Computed values

## PdPtSi2S6 (Cm, monoclinic)
r²SCAN+rVV10 results
remark: doubtful: the cell and its end members may not have kept one structure
mixing enthalpy with respect to C2/m PdSiS3 and C2/m PtSiS3: -0.917 meV/atom